Compound	Symmetry	System	Theory	Remark	Ordinary Hall coefficient for B ∥ a and ω_cτ ≪ 1 at 295 K (R_H < 0 for electrons) [×10⁻¹⁰ m³/C]	Ordinary low-field Hall coefficient R_H for B ∥ b at 295 K (negative for electrons) [×10⁻¹⁰ m³/C]	low-field ordinary R_H (295 K, H ∥ c) [×10⁻¹⁰ m³/C]	Ordinary Hall coefficient R_0 in the weak-field limit at 295 K, averaged over directions (negative for electron-like carriers) [×10⁻¹⁰ m³/C]
SrLiGe2	Pnma, #62	crystal structure from r2SCAN, cell edges b, a, c in order of increasing length	PBEsol + Boltzmann transport with a constant mean free path	the same calculation in r2SCAN missed its lab check; a component's sign depends on the scattering that is assumed; so anisotropic that a polycrystal's value can lie far from the mean	-5.99	-10.3	-1.56	-5.96